AlB₆MgY [#51], (211) slab / r²SCAN / work function: 3.9 eV